Computed values

Task: estimate the r2SCAN+rVV10 result for cubic cesium sodium lanthanum bromide (remark: without LO-TO splitting).
Answer: highest phonon wavenumber at q = 0 (without LO–TO splitting) 193 1/cm

Task: estimate the r2SCAN+rVV10 result for UB₂O₆ (uranyl metaborate) (C2/c) (remark: without LO-TO splitting).
Answer: highest phonon wavenumber at q = 0 (without LO–TO splitting) 1480 1/cm

Q: What does r²SCAN give for AgYS₂ (I4₁md) (remark: without LO-TO splitting)?
A: The highest phonon wavenumber at q = 0 (without LO–TO splitting) is 297 1/cm.

Q: What does HSE06 give for KCl2F (R3m) (remark: without LO-TO splitting)?
A: The highest phonon wavenumber at q = 0 (without LO–TO splitting) is 436 1/cm.

Task: estimate the r²SCAN result for BSeS (Aea2) (remark: without LO-TO splitting).
Answer: highest phonon wavenumber at q = 0 (without LO–TO splitting) 680 1/cm

Task: estimate the r2SCAN+rVV10 result for NaKSe (Pnma) (remark: without LO-TO splitting).
Answer: highest phonon wavenumber at q = 0 (without LO–TO splitting) 197 1/cm

Q: What does r²SCAN give for Na₂LiN₃O₉ (Cc) (remark: without LO-TO splitting)?
A: The highest phonon wavenumber at q = 0 (without LO–TO splitting) is 1451 1/cm.

Task: estimate the r²SCAN result for LuZrO3F (P21) (remark: without LO-TO splitting).
Answer: highest phonon wavenumber at q = 0 (without LO–TO splitting) 697 1/cm

Task: estimate the r²SCAN result for Ce₃GeO₈ (I4̄2m) (remark: without LO-TO splitting).
Answer: highest phonon wavenumber at q = 0 (without LO–TO splitting) 697 1/cm

Q: What does r2SCAN+rVV10 give for beta-SeO2 (Pmc21) (remark: without LO-TO splitting)?
A: The highest phonon wavenumber at q = 0 (without LO–TO splitting) is 927 1/cm.

Q: What does r2SCAN+rVV10 give for Bi₂YO₄Cl (P4/mmm) (remark: without LO-TO splitting)?
A: The highest phonon wavenumber at q = 0 (without LO–TO splitting) is 553 1/cm.

Task: estimate the r²SCAN result for Sr4Re7O28Cl (P1) (remark: without LO-TO splitting).
Answer: highest phonon wavenumber at q = 0 (without LO–TO splitting) 1032 1/cm

Q: What does r²SCAN give for CsRbO2 (Pmmn) (remark: without LO-TO splitting)?
A: The highest phonon wavenumber at q = 0 (without LO–TO splitting) is 823 1/cm.

Q: What does r²SCAN give for ilmenite-type VCuO₃ (R3̄) (remark: without LO-TO splitting)?
A: The highest phonon wavenumber at q = 0 (without LO–TO splitting) is 711 1/cm.

Q: What does r²SCAN give for GaSbO₃ (Pc) (remark: without LO-TO splitting)?
A: The highest phonon wavenumber at q = 0 (without LO–TO splitting) is 845 1/cm.

Q: What does HSE06 give for MoCa₃O₆ (P2₁/c) (remark: without LO-TO splitting)?
A: The highest phonon wavenumber at q = 0 (without LO–TO splitting) is 804 1/cm.

Task: estimate the r²SCAN result for MoRb₂Cs₂O₅ (C2) (remark: without LO-TO splitting).
Answer: highest phonon wavenumber at q = 0 (without LO–TO splitting) 794 1/cm

Task: estimate the r²SCAN result for TiO₂ (titania) (P2/m) (remark: without LO-TO splitting).
Answer: highest phonon wavenumber at q = 0 (without LO–TO splitting) 820 1/cm
When TiO2 (rutile, P42/mnm) is measured, the highest zone-centre phonon is 826 cm⁻¹ (B2g, highest Raman-active mode).

Q: What does r²SCAN give for PbSrS₂ (P4/mmm) (remark: without LO-TO splitting)?
A: The highest phonon wavenumber at q = 0 (without LO–TO splitting) is 211 1/cm.

Task: estimate the r²SCAN result for CaNH (Pnma) (remark: without LO-TO splitting).
Answer: highest phonon wavenumber at q = 0 (without LO–TO splitting) 3378 1/cm

Q: What does r²SCAN give for LiAlBr₄ (lithium aluminum bromide) (Cmcm) (remark: without LO-TO splitting)?
A: The highest phonon wavenumber at q = 0 (without LO–TO splitting) is 430 1/cm.

Task: estimate the r2SCAN+rVV10 result for GaIrVLi (F4̄3m) (remark: without LO-TO splitting).
Answer: highest phonon wavenumber at q = 0 (without LO–TO splitting) 454 1/cm

Q: What does r²SCAN give for BeO (beryllia) (P4₂/mnm) (remark: without LO-TO splitting)?
A: The highest phonon wavenumber at q = 0 (without LO–TO splitting) is 996 1/cm.
In experiments on BeO (bromellite, P63mc), the highest zone-centre phonon is 1097 cm⁻¹ (Raman).

Q: What does r²SCAN give for K2LiGaF6 (P4/mmm) (remark: without LO-TO splitting)?
A: The highest phonon wavenumber at q = 0 (without LO–TO splitting) is 546 1/cm.